Calculations on ordered WS₁.₂₅Se₀.₇₅ in Pm, no. 6 (Pm order with 40% unlike pairs) with MACE-MPA-0+D3(BJ) (machine-learned potential) yield an energy difference ΔE with respect to the Pm arrangement having 45% dissimilar-atom pairs of -0.362 meV/atom.